1. tetragonal B2AsP (P-4m2): PET-OMat-S (machine-learned potential) average volume per atom 12.8 Å³/atom
2. trigonal Zr3SSe5 (P3m1), +2% (0001) biaxial strain: PET-OMat-S+D3(BJ) (machine-learned potential) (remark: without LO-TO splitting) ω_max(Γ) 299 cm^-1
3. ZrNiAuAl (P-6m2): OFR2 (remark: doubtful: it includes the strain energy of another functional's geometry) formation enthalpy -0.62 eV/atom
4. rhombohedral Al4BAs3Sb2 (R3m): r2SCAN lowest q = 0 optical phonon frequency ν_opt (minus sign if imaginary) 43.70 cm^-1